| Formula | Space group | System | Theory | Remark | Result |
|---|---|---|---|---|---|
| MgB$_4$ | Pnma | (001) plane strained biaxially by +1.2% | DFT-r2SCAN | - | hole mass (harmonic mean over directions) 0.196 m_e; energy relative to the unstrained cell 2.370 meV/atom; mean in-plane stress, positive in tension 3.674 GPa |
| ordered Mg$_{0.5}$Zn$_{0.5}$O | Cm | (001) plane strained biaxially by -1.6% | DFT-r2SCAN | doubtful | hole mass (harmonic mean over directions) 1.113 m_e |
| Cs$_2$MgBr$_2$Cl$_2$ | I4/mmm | - | DFT-r2SCAN | - | hole mass (harmonic mean over directions) 1.951 m_e |
| LaTiNO$_2$ | I2$_1$2$_1$2$_1$ | (001) plane strained biaxially by +1% | DFT-PBEsol | doubtful | hole mass (harmonic mean over directions) 0.939 m_e |
| Li$_2$Si$_3$O$_7$ | Pbcm | uniaxial ε_[100] = +1.6%, ε$_⊥$ = 0 | DFT-PBEsol | doubtful | hole mass (harmonic mean over directions) 4.343 m_e |
| ordered Sn$_{0.25}$Ge$_{0.75}$Se$_{0.5}$Te$_{0.5}$ | R3m | - | rev-vdW-DF2 | doubtful | hole mass (harmonic mean over directions) 0.195 m_e |
| BaGe$_3$Te$_4$ | Pm | (100) plane strained biaxially by +0.75% | DFT (LDA) | - | hole mass (harmonic mean over directions) 0.559 m_e |
| Mn$_2$GeSe$_4$ | I$\bar{4}$2m | uniaxial [001] strain of -0.8% | DFT-r2SCAN | doubtful: it relaxed to a cell whose proportions differ from the given one's by over 8% | hole mass (harmonic mean over directions) 1.862 m_e; largest spin moment on one atom 4.352 μB; orbital moment of the most magnetic element 0.007 μB; energy relative to the unstrained cell 0.086 meV/atom; uniaxial stress, positive in tension -0.135 GPa |
| SiC$_2$N$_4$ | Pn$\bar{3}$m | under biaxial strain of +3% in the (001) plane, other dimensions fixed | mBJ | doubtful | hole mass (harmonic mean over directions) 1.192 m_e |
| Na$_4$HgP$_2$ | R$\bar{3}$m | uniaxial ε_[0001] = +1.5%, ε$_⊥$ = 0 | DFT-r2SCAN | - | hole mass (harmonic mean over directions) 0.832 m_e; energy relative to the unstrained cell 1.127 meV/atom; uniaxial stress, positive in tension 0.870 GPa |
| HfO3 | Cmcm | -1% biaxial strain in the (010) plane | MS0 | doubtful | hole mass (harmonic mean over directions) 3.240 m_e |
| α-quartz SiO$_2$ | - | +4.5% [0001]/[11$\bar{2}$0] shear strain | DFT-r2SCAN | doubtful | hole mass (harmonic mean over directions) 3.485 m_e |
| C2H3P | Cmc21 | - | vdW-DF2 | - | hole mass (harmonic mean over directions) 2.494 m_e |
| ordered Mg$_{0.2}$Zn$_{0.8}$O | Immm | - | DFT-HSE06 | doubtful | hole mass (harmonic mean over directions) 0.967 m_e |
| C$_{10}$H$_5$ClO$_3$ | P$\bar{1}$ | at a pressure of 4 GPa | r2SCAN+D3(BJ) | doubtful | hole mass (harmonic mean over directions) 6.969 m_e |
| C$_6$H$_{22}$Br$_4$N$_2$Sn | P$\bar{1}$ | at a pressure of 1 GPa | DFT-r2SCAN | - | hole mass (harmonic mean over directions) 2.524 m_e |